Q: What does r2SCAN+rVV10//rev-vdW-DF2 give for a cod adlayer on Pt(111) (1.69 nm² cell, cod: 1,5-cyclooctadiene) (remark: not checked against measurements; at best metastable in rev-vdW-DF2; a forced packing, past saturation)?
A: The ΔE_ads per adsorbate (mean, 4.7 nm^-2, negative = exothermic) is -0.02 eV.

Q: What does rev-vdW-DF2 give for an adlayer of CO on Mo(111) (1.2 nm² cell) (remark: the surface itself rearranges)?
A: The ΔE_ads per adsorbate (mean, 19.1 nm^-2, negative = exothermic) is -1.02 eV.